Calculations on sulfur diffusion along the Σ5 (210)[001] symmetric tilt grain boundary in fcc rhodium with DFT (r2SCAN) (remark: this method missed its lab check) yield a migration barrier of the pair of substitutional S and a vacancy on Rh sites (along [001]) of 0.98 eV, a migration barrier of the pair of substitutional S and a vacancy on Rh sites (along [1-20]) of 1.40 eV, a migration barrier of the S interstitial or interstitialcy (along [001]) of 1.10 eV and a migration barrier of the S interstitial or interstitialcy (along [1-20]) of 1.48 eV.